First-principles data

We ran GGA-PBE on hexagonal SnSiC2 (#186) and found that its B0 is 158 GPa. We ran r²SCAN on KLaSn2O6 (P4/mmm) (+0.8% biaxial strain in the (001) plane) and found that its unit-cell parameter a is 4.087 Å, its c is 8.128 Å, its mass density is 6.255 g cm⁻³, its mean NN distance is 2.192 Å, its shortest Sn–neighbor distance in the first coordination shell is 2.002 Å and its maximum distance from Sn to its first-shell neighbors is 2.063 Å.